Simulation summary

H at an interstitial site in amorphous InGaZnO$_{4}$ formed by cooling at 3 K/ps, S5 (168-atom structural model) by HSE06 (relaxed in HSE06) + transition-state theory with r²SCAN prefactors (remark: a learned potential made the glass; the activation energy is too high, to judge by measurements; the highest saddle's energy is only estimated) → activation energy of the defect's diffusivity (charge +1, 100 to 400 °C) 1.01 eV, log10 of the diffusivity's Arrhenius prefactor in cm²/s (charge +1, 100 to 400 °C) -1.7